crystal; case; method; remark; ⁷¹Ga quadrupole coupling C_Q (eQV_zz/h) [MHz]; electric-field-gradient (EFG) asymmetry η
InGaZnO₄ in the amorphous phase; Ga atom (bonded to 4 O at 1.83 to 1.90 Å), defect-free, melt-quenched sample 1; r2SCAN meta-GGA; "such values missed their lab check; a learned potential made the glass"; -15.9; 0.44